## yttrium tin selenide Y5Sn3Se (space group No. 193), 119Sn Mössbauer resonance
DFT-r2SCAN results
isomer shift at Sn nuclei (CaSnO3 or SnO2 standard): 1.80 mm/s
Mössbauer quadrupole splitting of tin: -0.91 mm/s
Vzz(Sn): 10.9 ×10²¹ V/m²
EFG asymmetry parameter η at the Sn site: 0.18

## cesium manganese tin oxide CsMnSn3O8 (space group No. 1)
r2SCAN+U results
magnitude of the Mn quadrupole coupling constant: 19.5 MHz
maximum manganese nuclear quadrupole resonance (NQR) frequency: 5.28 MHz

## F3OV (space group No. 7)
DFT-HSE06 results
computed minimum direct band gap: 4.80 eV
computed band gap with SOC: 4.80 eV

## vanadium chromium phosphide VCrP4 (space group No. 8)
DFT-r2SCAN results
logarithmic volume derivative of the magnetic moment: 3.26
bulk modulus (K): 160 GPa

## intermetallic NbCoRuZn (space group No. 216)
DFT-r2SCAN results
plasma frequency ωp: 2.62 eV
Fermi velocity vF (rms): 4.29 ×10⁵ m/s
resistivity–mean free path product (ρλ): 31.9 ×10⁻¹⁶ Ω m²

## lanthanum copper manganese oxide La2CuMnO6 (space group No. 12)
r2SCAN+U results
second-order elastic constant C46: -26.9 GPa

## magnesium nickel arsenide MgNi3As2 (space group No. 12)
DFT-r2SCAN results
shortest Ni–As distance: 2.29 Å
shortest Mg–Ni distance: 2.75 Å

## intermetallic Sc3CoAu2 (space group No. 123)
DFT-r2SCAN results
N(EF) including spin-orbit coupling: 0.53 per eV per atom

## Na2GeS3 (space group P21/c)
DFT-HSE06 results
computed minimum direct band gap: 3.65 eV
computed band gap with SOC: 3.65 eV

## intermetallic AgGaAl14 (space group No. 38)
DFT-r2SCAN results
real relative permittivity (n² − k²) at 633 nm: -57
imaginary part of the relative permittivity at 633 nm: 26

## intermetallic CaRuAl4 (space group No. 51)
DFT-r2SCAN results
imaginary part of the interband dielectric function at 3 eV: 16
imaginary part of the interband dielectric function at 5 eV: 9.1

## copper cobalt fluoride CuCoF5 (space group No. 71)
r2SCAN+U shifted to the HSE06 gap results
refractive index along the a axis at 589 nm: 1.74
index of refraction for b-polarized light (589 nm): 1.60
refractive index nc at 589 nm: 2.36

## cubic H2Pr
DFT-r2SCAN results
shortest Pr–H distance: 2.41 Å

## Ag(C4H4N2)(NO2) (space group No. 15)
r2SCAN+rVV10 results
second-order elastic constant C46: 2.8 GPa

## GeNa2S5Ti (space group No. 36)
DFT-r2SCAN results
cell volume per atom: 21 Å3/atom

## potassium magnesium zirconium selenide K2MgZr2Se6 (space group No. 12)
r2SCAN+rVV10 results
formation energy per atom: -1.6 eV/atom